At the r²SCAN level, MgTiCu4In2 (P4/mmm, No. 123) shows a mean Mg Bader volume of 5.8 Å^3, a mean Ti Bader volume of 11.0 Å^3, a mean Cu Bader volume of 16.6 Å^3 and a mean In Bader volume of 19.5 Å^3. According to r²SCAN+rVV10 shifted to the HSE06 gap, C2H8NNaO6P2 (P-1, No. 2) has an optical absorption edge at 1 μm⁻¹ (direct transitions only) of 7.61 eV, a theoretical excess of the optical onset over the energy gap of 0.39 eV, an optical absorption edge at 10 μm⁻¹ (direct transitions only) of 8.47 eV, a direct absorption coefficient at 589 nm of 0.00 per μm and an ideal solar conversion efficiency of a 0.5 micron thick PV cell without phonon-assisted absorption of 0.0 %. According to r²SCAN+rVV10, C11H9CuN2O6P (P-1, No. 2) has a magnetic moment per atom of 0.03 μ_B/atom. At the r²SCAN level, Ti2NbRh3 (P4/mmm) shows a modulus of rigidity (G) of 58.8 GPa, a modulus of elasticity in tension of 162 GPa, a transverse contraction ratio of 0.37, a crystal density of 9.16 g/cm^3, a hydrostatic bulk modulus of 214 GPa and a Ranganathan–Ostoja-Starzewski anisotropy index of 0.71. According to r²SCAN, BiAu3O6 (C2/m, No. 12) has an elastic constant C11 of 165 GPa, an elastic constant C12 of 90.1 GPa, an elastic constant C13 of 97.3 GPa, an elastic constant C22 of 244 GPa, an elastic constant C23 of 76.3 GPa and an elastic constant C33 of 107 GPa. According to HSE, RbLiPb2Cl6 (R3, No. 146) has a theoretical band gap of 4.18 eV. According to HSE, ZnCoCr4O8 (F-43m, No. 216) has a max abs(m) in Co atomic spheres of 2.51 μB and a max abs(m) in Cr atomic spheres of 2.46 μB. At the r²SCAN level, Ba3Pt8In (R3m, No. 160) shows an average volume per atom of 20.5 Å3/atom.